HoCuMnSn2 (P4/nmm) by GGA-PBE => E_f -0.2 eV/atom
Hg3S2Te (I-4m2) by PET-OMAD-S (machine-learned potential) => elastic stiffness c44 13.92 GPa, Poisson's ratio (Voigt–Reuss–Hill average) 0.398, polycrystalline longitudinal elastic wave velocity v_l 2.900 km s⁻¹, polycrystalline transverse sound velocity 1.194 km s⁻¹, Debye temperature from elastic constants 132.1 K
GaY2H9 (P-3m1) by revPBE => m_h* (harmonic average over directions) 0.622 m₀
ScInTe3 (P3m1) by PBE0 => calculated direct gap E_g,dir 1.781 eV